ML ZrSe$_{2}$ on a TaS$_{2}$ electrode / r²SCAN+rVV10 with HSE06 band edges (remark: this method failed a lab check: a barrier's change between two contacts, against spectra) / Schottky barrier Φ$_{n}$ 0.985 eV / Schottky barrier Φ$_{p}$ 0.0572 eV
B1 MgO(100)/trigonal La$_{2}$O$_{2}$Se(0001) / r²SCAN+rVV10 with HSE06 band edges / valence band offset E$_{v}$(film) − E$_{v}$(substrate) -1.40 eV / conduction band offset E$_{c}$(film) − E$_{c}$(substrate) 2.04 eV